Simulation summary

The Al$_\text{La}$-Ge$_\text{La}$ associate in hexagonal lanthana (charge -1, C1 but nearly Cs symmetry, local vibrational mode: the highest of 4, mainly a stretch of O-Al) was studied in r2SCAN meta-GGA (remark: its lab check passed, but had no case like this), where its harmonic wavenumber equals 718 cm-1 and its harmonic wavenumber (¹⁸O in place of ¹⁶O at an O 1.77 Å from the defect's Al) equals 699 cm-1.
Within RPBE ΔSCF on r2SCAN+rVV10 geometries, a surface O atom (bonded to 2 W, and to Hf of the adsorbate; 0.5 Å above the adsorbate-free surface's top heavy atom) beside the adsorbed product of the step HfCl4 → HfCl3* + Cl* on W(110) surface with a 1/2 ML (2×1) oxygen overlayer in threefold sites (surface concentration Γ = 0.88 nm⁻²) (remark: its lab check passed, but had no case like this; the product may have lower forms) is found to have a core-level O 1s binding energy (from the Fermi level, calibrated to one measured line) of 530.75 eV.
Within r2SCAN+rVV10, a shorted capacitor of polar (Pca21) Hf0.5Zr0.5O2 (001) between Mo(110) electrodes (8 cation planes thick, ordered alloy, bcc Mo strained to fit the film, abrupt single-domain model, polarization counted from cubic fluorite, with La in place of all the outermost cations and 1/2 O removed for each outermost cation at its top interface, at the bottom electrode) (remark: this method missed its lab check; includes any change in the interface's bonding) is found to have a change in the electron barrier on polarization switching (pointing away from the electrode minus toward it) of 0.08 eV and an effective screening length of 0.007 Å.
Within LAK on r2SCAN geometries, an In atom (bonded to 6 O; 3.99 Å from the defect) at an O vacancy (charge 0; the missing O was bonded to 3 In; nearest metals In at 1.9 Å, In at 2.0 Å, In at 2.5 Å, Zn at 3.0 Å and Zn at 3.1 Å) in a-InZnO (In:Zn = 2:1) (remark: such values missed their lab check, which had only other elements; a learned potential made the glass) is found to have a quadrupole coupling C_Q of ¹¹⁵In of -221 MHz.
Within DFT (PBEsol), manganese incorporated on aluminum sites at the Σ9 symmetric tilt GB (plane (221), rotation axis [1-10]) in CsCl-type RuAl (3.75 solute atoms/nm²) (remark: the solute's site lies off the boundary plane) is found to have a magnetic moment of the Mn solute of 2.73 μB.
Within PBE0-D3(BJ)//ωB97X-D3(BJ), the pre-reaction complex of the gas-phase protolysis InCl$_3$ + (CH$_3$)$_3$CNH$_2$ → In((CH$_3$)$_3$CNH)Cl$_2$ + HCl (in the singlet electronic state) (remark: not checked against measurements) is found to have an enthalpy at 298 K relative to the separated reactants of -142.1 kJ/mol.
N$_\text{O}$ in anatase titanium dioxide (spin state with total moment 2 μB for defect charge +3 and 1 μB for defect charge +2, metastable form of the defect at charge +2) was studied in HISS (remark: one charge is never the lowest (negative U); the host also self-traps holes; from an extrapolated curve; such barriers missed their lab check, and real ones can be far lower), where its classical capture barrier from the configuration-coordinate curves (hole capture at charge +2) equals 0.21 eV.
Within ωB97M-V//ωB97X-D3(BJ) (ωB97X-V for some structures), the homogeneous gas reaction in which Ru(C$_6$H$_6$) oxidatively adds HBr to afford RuH(C$_6$H$_6$)Br (remark: this method missed its lab check on transition metals' reaction enthalpies) is found to have a reaction enthalpy at 298 K of -237.2 kJ/mol, a Gibbs energy of reaction at 100 °C and 1 bar of -187.1 kJ/mol, a Gibbs energy of reaction at 200 °C and 1 bar of -173.1 kJ/mol, a Gibbs energy of reaction at 300 °C and 1 bar of -159.0 kJ/mol and a Gibbs energy of reaction at 400 °C and 1 bar of -144.8 kJ/mol.
F$_\text{i}$ in cubic diamond (carbon) (charge state -1) was studied in DFT (PBEsol) (remark: from a small supercell, whose images affect the defect strongly; rough, as an atom is too loosely held to be harmonic), where its on-site force constant of F (softest direction) equals 4.4 eV/Å², its on-site force constant of F (intermediate direction) equals 6.1 eV/Å² and its on-site force constant of F (stiffest direction) equals 70.3 eV/Å².
Within G0W0@ωB97X-D3(BJ)//ωB97X-D3(BJ), gaseous InCl2(NC4H8) (name: dichloro(pyrrolidino)indium) (remark: not checked against measurements) is found to have a binding energy of occupied level 26 (counted from the highest, with levels of like energy grouped) of 28.3 eV.
OH adsorbed on Si-terminated IrSi(011) (axes b < a < c) with 15.3 Si per nm² adsorbed beforehand (surface cell area 1.57 nm²) was studied in rev-vdW-DF2 (remark: the layer is metastable), where its shortest bond from adsorbate O to surface Si equals 1.66 Å and its O-H bond length within the adsorbate equals 0.97 Å.
Within DFT (PBEsol), the band of the symmetric N-C stretch of CH2 bonded to C and N (mixed with the Si-N stretch of N bonded to two C and Si; C-C stretch of CH3 bonded to C; one mode per cell) at the reacting site after the step O-H* + SiMe3(NEt2) → O-SiMe2(NEt2)* + CH4 on hydroxylated α-cristobalite SiO$_2$(101) (single silanols, 4.9 OH/nm²) (cell area 1.6 nm²) (remark: such values missed their lab check in r2SCAN+rVV10; the product may have lower forms) is found to have a harmonic wavenumber of 873 cm-1.
Within PBE0-D3(BJ) on r2SCAN+rVV10 geometries, the reaction Si-O + HCl → Si-Cl + H-O of one molecule with one Si-O bond in Al$_2$SiO$_5$ in the amorphous state (a single typical 1.63 Å bond between the attacked Si (bound to 4 O) and the leaving O (bound to 2 Si, bond angle 137°)) (remark: barely checked against measurements; a learned potential made the glass; other bonds change too; probably about 0.2 eV too low, to judge by coupled cluster on molecules; the search is unsure in glasses with a metal; includes a lasting rearrangement of the glass) is found to have a transition-state energy (relative to the free gas and the empty glass) of 1.77 eV.
Within HSE06 hybrid DFT, fluorine incorporated in place of oxygen in an amorphous oxide of In, Ga and Zn in the atomic ratio 2:1:1 (O site with initial bond lengths O–Ga = 1.86 and 1.88 Å, O–Zn = 2.10 Å, O–In = 2.14 Å) (remark: a learned potential made the glass; not checked against measurements; one site in one model; includes a lasting rearrangement of the glass) is found to have a Fermi level, counted upwards from the conduction band minimum, at which the ion takes two electrons and parts into a neutral O vacancy and a distant ion (charge +1) of 0.69 eV.
the aqueous cleavage of the Si-H bond of SiH2(NH2)-H (a cluster model of hydrogen-rich nitride or polysilazane) by OH⁻ (3 further explicit waters, etchant at 1 mol/L, associative path) was studied in DLPNO-CCSD(T)/CBS//B3LYP-D4 plus ωB97M-V/SMD solvation (remark: this method missed its lab check), where its Gibbs energy of the third intermediate relative to the separated reactants (adduct, 25 °C) equals 14.0 kJ/mol, its Gibbs energy of the fourth transition state relative to the separated reactants (Si-H breaks, 25 °C) equals 49.8 kJ/mol, its Gibbs energy of the fourth intermediate relative to the separated reactants (with the bond broken and a new group on the center, 25 °C) equals 17.0 kJ/mol, its Gibbs energy of the fifth transition state relative to the separated reactants (Si-N breaks and 2 H transfers, 25 °C) equals 26.2 kJ/mol and its Gibbs energy of the product complex relative to the separated reactants (25 °C) equals -80.7 kJ/mol.
the Si-N cleavage reaction in the SiN_x wet etch by aqueous H$_3$PO$_4$ (model cluster SiF$_3$-N(SiH$_3$)$_2$) (without additional explicit water molecules, etchant 1 mol L⁻¹, associative route) was studied in ωB97M-V/SMD//B3LYP-D4 (remark: this method missed its lab check; the change with temperature is unreliable; ωB97M-V's Si-N barriers are far below those from measured etch rates), where its Gibbs energy barrier at 80 °C (largest rise from the reactants or any minimum reached first) equals 54.5 kJ/mol, its log10 of the Eyring rate per bond in s⁻¹ (80 °C, 1 mol/L of etchant) equals 4.8, its Gibbs energy barrier at 160 °C (largest rise from the reactants or any minimum reached first) equals 69.5 kJ/mol and its log10 of the Eyring rate per bond in s⁻¹ (160 °C, 1 mol/L of etchant) equals 4.6.
Within harmonic transition-state theory on RPBE//rev-vdW-DF2, the decomposition of SiH$_2$I$_2$* to SiHI$_2$* + H* over silicon-terminated tetragonal WSi$_2$(112) with preadsorbed oxygen (12.9 atoms/nm²) (surface cell area 1.24 nm²) (remark: the surface itself rearranges; it may split as it lands; may include a further rebuilding of the surface; the reactant is unbound in this method, so this means little) is found to have a log10 of the forward rate constant in s⁻¹ (200 °C) of -1.2, a log10 of the forward rate constant in s⁻¹ (300 °C) of 1.2 and a log10 of the forward rate constant in s⁻¹ (400 °C) of 2.9.
the homogeneous gas-phase addition reaction Ir(acac)(1,5-COD) + SiH$_2$Cl$_2$ → IrH(SiHCl$_2$)(acac)(1,5-COD) (acac: acetylacetonate, cod: 1,5-cyclooctadiene) was studied in PW6B95-D3(BJ)//ωB97X-D3(BJ) (remark: the same calculation in ωB97M-V missed its lab check on transition metals' reaction enthalpies), where its reaction enthalpy at 298 K equals -69.3 kJ/mol.
A Ga atom (with a share of the trapped electrons; neighbours O at 1.89, 1.91 and 2.00 Å; nearest metal Ga at 2.46 Å; 2.48 Å from the defect) at interstitial H (charge -1; as a hydroxyl; nearest metals Ga at 2.5 Å, Ga at 2.6 Å, Ga at 3.1 Å, Ga at 3.1 Å and Ga at 3.2 Å) in amorphous Ga2O3 was studied in r2SCAN meta-GGA (remark: such values missed their lab check; a learned potential made the glass; metals trap two of the electrons; includes a lasting rearrangement of the glass), where its quadrupole coupling C_Q of ⁷¹Ga equals 30.6 MHz and its field-gradient asymmetry η equals 0.48.
Within PBEsol on rescaled r2SCAN geometries, one additional S atom incorporated in an amorphous Ti$_{35}$Al$_{15}$N$_{50}$ matrix (in one cell, at the highest saddle of the easiest endless path, with nearby atoms Al 2.25, Al 2.33, Ti 2.34, Ti 2.58, Ti 2.79 Å away, without zero-point energy) (remark: not checked against measurements; one hop may have a higher saddle; for H in metallic glasses such barriers are mostly above the measured ones; a learned potential made the glass) is found to have an activation energy of permeation (per atom, from triplet S2 gas) of 0.59 eV.
bare m-ZrO$_2$(001) in a rearranged geometry after 1:2 exchange of oxygen for bromine at 0.9 O sites/nm² (1.07 nm² surface cell) was studied in r2SCAN+rVV10, where its shift of the vacuum level from the unmodified surface (against the potential deep in the slab) equals 0.34 eV.
Within PBEsol with a finer k-mesh on r2SCAN+rVV10 geometries, a shorted capacitor of polar (Pca21) ZrO2 (001) between W(110) electrodes (8 cation planes thick, bcc W strained to fit the film, abrupt single-domain model, polarization counted from cubic fluorite, with 1/2 H added for each outermost cation at its top interface) (remark: not checked against measurements) is found to have an energy difference between the polarities (polarized up minus down) of -0.10 J/m².
an isolated Sb atom adsorbed at the B-type ledge of Ti(0001) (triangular microfacet geometry) was studied in transition-state theory on RPBE with PBEsol's prefactor (remark: the same calculation in r2SCAN+rVV10 missed its lab check on barriers; the prefactor is assumed, and may be tenfold off), where its rate per path of descending the step by a hop (25 °C) equals 0.0022 s⁻¹, its rate per path of descending the step by a hop (100 °C) equals 2.2 s⁻¹, its rate per path of descending the step by a hop (250 °C) equals 5800 s⁻¹ and its rate per path of descending the step by a hop (400 °C) equals 460000 s⁻¹.
an antiparallel bilayer of GaSe-type AlSe on HfSe2 with its upper layer shifted 7/12 of the cell's long diagonal from AbC CbbC stacking (notation read upward, anions as capital letters, coherently strained to a shared lattice, AbC-AccA at 1/3) was studied in r2SCAN+rVV10 (remark: not checked against measurements), where its energy relative to AbC AccA stacking equals 16.61 meV per unit cell, its interlayer spacing between the facing atomic planes equals 3.359 Å and its electrostatic potential step (vacuum above minus below) equals 32.2 mV.
Within r2SCAN meta-GGA, a Si dangling bond (backed by three Si, a centre of the Pb family) with added OH near the interface of SiO$_2$ on pseudomorphic Si$_{0.75}$Ge$_{0.25}$(110) with the in-plane lattice constant of Si (0.8 Å from interface 2 on the Si$_{0.75}$Ge$_{0.25}$ side) (remark: one site in one model; the site was built around H, so may be tight; a lower structure may be missing; not checked against measurements) is found to have a binding energy (positive if bound) relative to a free OH radical (charge 0 before and after) of 4.39 eV, a binding energy (positive if bound) relative to a free OH radical (Fermi level at the VBM of Si0.75Ge0.25) of 4.39 eV, a binding energy (positive if bound) relative to a free OH radical (Fermi level at mid-gap of Si0.75Ge0.25) of 4.39 eV and a binding energy (positive if bound) relative to a free OH radical (Fermi level at the CBM of Si0.75Ge0.25) of 4.39 eV.
Within binary-encounter-Bethe (BEB) theory on G0W0 levels//ωB97X-D3(BJ), gaseous B(OH) (name: hydroxoboron) (remark: not checked against measurements) is found to have a total electron-impact ionization cross section at 10 eV of 0.0106 Å², a total electron-impact ionization cross section at 12 eV of 0.309 Å², a total electron-impact ionization cross section at 15 eV of 0.723 Å², a total electron-impact ionization cross section at 20 eV of 1.50 Å², a total electron-impact ionization cross section at 30 eV of 2.64 Å² and a total electron-impact ionization cross section at 50 eV of 3.60 Å².
An O atom (bonded to 4 Zn; 3.15 Å from the defect) at an O vacancy holding one H (charge +1; as H on metal; the missing O was bonded to 4 Zn; nearest metals Zn at 1.9 Å, Zn at 2.0 Å, Zn at 2.2 Å, Zn at 2.3 Å and Zn at 2.7 Å) in a-InZnO (In:Zn = 1:5) was studied in HSE06 on r2SCAN geometries (remark: such values missed their lab check; a learned potential made the glass), where its quadrupole coupling C_Q of ¹⁷O equals 3.16 MHz.
Within RPBE//r2SCAN+rVV10, the etch step *Ga + *NH2 + HI(g) → *Ga-I + NH3(g) (HI turning NH2 into NH3) on GaN(10-10), with one NH2 on each top Ga and one H on each top N (0.99 nm² cell) (remark: not checked against measurements) is found to have a reaction energy (from the separated reactants to the separated products) of -0.85 eV and a reaction energy (from the separated reactants to the separated products, at the best site found) of -0.93 eV.
Within r2SCAN meta-GGA, the 12 O atoms (those within 4 Å of the defect) at an O vacancy (charge 0; the missing O was bonded to 1 In and 3 Zn; nearest metals Zn at 1.5 Å, Zn at 1.7 Å, Zn at 1.8 Å, In at 2.8 Å and In at 2.9 Å) in a-InZnO (In:Zn = 1:2) (remark: not checked against measurements; a learned potential made the glass) is found to have a mean initial-state O 1s binding-energy shift (relative to the same atoms without the defect) of -0.01 eV.
Within r2SCAN meta-GGA, an In atom (bonded to 5 O; 3.56 Å from the defect) at an O vacancy (charge +2; the missing O was bonded to 3 In and 1 Ga; nearest metals In at 2.1 Å, Ga at 2.2 Å, In at 2.3 Å, In at 2.6 Å and Ga at 3.4 Å) in amorphous In-Ga oxide (In:Ga = 1:1) (remark: such values missed their lab check, which had only other elements; a learned potential made the glass) is found to have a quadrupole coupling C_Q of ¹¹⁵In of 77 MHz and a field-gradient asymmetry η of 0.79.
solid Al(C5H15N2Si)3 (C5H15N2Si has SMILES CN(C)[N-][Si](C)(C)C) (molecular solid, space group: P-1, formula units per primitive cell: 4, packing: hypothetical, from the In analog) was studied in r2SCAN-D4//rev-vdW-DF2 (remark: the same calculation in rev-vdW-DF2 missed its lab check on differences between like compounds), where its static sublimation energy (no vibrations) equals 114.7 kJ/mol, its sublimation enthalpy at 298 K (estimated as the static energy minus 2RT) equals 109.8 kJ/mol and its D4 dispersion part of the static sublimation energy equals 83.3 kJ/mol.
HNMe2 adsorbed on chlorinated α-Al2O3(0001), with 5.1 terminal Cl and 5.1 bridging OH per nm² (not dissociated, surface concentration 0.73E14 cm-2) was studied in HSE06-D3//r2SCAN+rVV10 (remark: not checked against measurements; distant slab atoms move, so it may depend on the cell's size; at best metastable, as a reacted form is lower in r2SCAN+rVV10), where its adsorption energy (negative if bound) equals -1.06 eV.